| formula | symmetry | method | cell volume per atom [A^3/atom] |
|---|---|---|---|
| monoclinic Zr3ScN5 | Cm, no. 8 | r2SCAN meta-GGA | 13.3 |
| rhombohedral Zn3Ag2O4 | R-3m, no. 166 | r2SCAN meta-GGA | 14.4 |